{"compound": "YRu2Si2", "space_group": "I4/mmm", "method": "r2SCAN", "ε2^inter(0.5 eV)": 36, "ε2^inter(0.75 eV)": 30, "ε2^inter(1 eV)": 19, "ε2^inter(1.25 eV)": 15, "ε2^inter(1.5 eV)": 9.3, "ε2^inter(2 eV)": 16}
{"compound": "BiSnLa4Te2", "space_group": "No. 10", "method": "r2SCAN+rVV10", "ε2^inter(3 eV)": 9.0, "ε2^inter(5 eV)": 8.8}
{"compound": "Sn4Pt3IrSr2", "space_group": "No. 115", "method": "r2SCAN", "ε2^inter(0.5 eV)": 53, "ε2^inter(0.75 eV)": 43, "ε2^inter(1 eV)": 39, "ε2^inter(1.25 eV)": 31, "ε2^inter(1.5 eV)": 23, "ε2^inter(2 eV)": 13}
{"compound": "In6ZnMg5", "space_group": "No. 71", "method": "r2SCAN", "ε2^inter(3 eV)": 6.0, "ε2^inter(5 eV)": 1.1}
{"compound": "RhZr3", "space_group": "No. 123", "method": "r2SCAN", "ε2^inter(3 eV)": 13, "ε2^inter(5 eV)": 9.5}
{"compound": "Zn2Pt2Ti", "space_group": "No. 12", "method": "r2SCAN", "ε2^inter(0.5 eV)": 33, "ε2^inter(0.75 eV)": 30, "ε2^inter(1 eV)": 27, "ε2^inter(1.25 eV)": 32, "ε2^inter(1.5 eV)": 32, "ε2^inter(2 eV)": 25}
{"compound": "ordered Sr0.5Ca0.5Ni", "space_group": "No. 38", "method": "r2SCAN", "ε2^inter(3 eV)": 9.7, "ε2^inter(5 eV)": 2.9}
{"compound": "Y3GeSe2", "space_group": "Immm", "method": "r2SCAN", "ε2^inter(0.5 eV)": 5.0, "ε2^inter(0.75 eV)": 1.2, "ε2^inter(1 eV)": 0.72, "ε2^inter(1.25 eV)": 2.5, "ε2^inter(1.5 eV)": 3.3, "ε2^inter(2 eV)": 7.2}
{"compound": "Cu3PtPd4", "space_group": "No. 51", "method": "r2SCAN", "ε2^inter(3 eV)": 10, "ε2^inter(5 eV)": 5.5}
{"compound": "ScMo3B4", "space_group": "Amm2", "method": "r2SCAN", "ε2^inter(0.5 eV)": 54, "ε2^inter(0.75 eV)": 43, "ε2^inter(1 eV)": 52, "ε2^inter(1.25 eV)": 42, "ε2^inter(1.5 eV)": 30, "ε2^inter(2 eV)": 25}
{"compound": "Zr5CS5", "space_group": "No. 12", "method": "r2SCAN", "ε2^inter(0.5 eV)": 12, "ε2^inter(0.75 eV)": 11, "ε2^inter(1 eV)": 17, "ε2^inter(1.25 eV)": 16, "ε2^inter(1.5 eV)": 21, "ε2^inter(2 eV)": 13}
{"compound": "Pd3RhTi4", "space_group": "No. 123", "method": "r2SCAN", "ε2^inter(0.5 eV)": 106, "ε2^inter(0.75 eV)": 50, "ε2^inter(1 eV)": 36, "ε2^inter(1.25 eV)": 31, "ε2^inter(1.5 eV)": 24, "ε2^inter(2 eV)": 16}
{"compound": "MgTa5C6", "space_group": "C2/m", "method": "r2SCAN", "ε2^inter(0.5 eV)": 54, "ε2^inter(0.75 eV)": 30, "ε2^inter(1 eV)": 23, "ε2^inter(1.25 eV)": 16, "ε2^inter(1.5 eV)": 12, "ε2^inter(2 eV)": 10}
{"compound": "Y3Zn9Si2", "space_group": "Immm", "method": "r2SCAN", "ε2^inter(3 eV)": 17, "ε2^inter(5 eV)": 7.9}
{"compound": "Zn2PtHf", "space_group": "No. 63", "method": "r2SCAN", "ε2^inter(0.5 eV)": 47, "ε2^inter(0.75 eV)": 47, "ε2^inter(1 eV)": 43, "ε2^inter(1.25 eV)": 37, "ε2^inter(1.5 eV)": 29, "ε2^inter(2 eV)": 20}
{"compound": "Ag2RhMg3", "space_group": "No. 164", "method": "r2SCAN", "ε2^inter(0.5 eV)": 115, "ε2^inter(0.75 eV)": 60, "ε2^inter(1 eV)": 37, "ε2^inter(1.25 eV)": 18, "ε2^inter(1.5 eV)": 12, "ε2^inter(2 eV)": 9.3}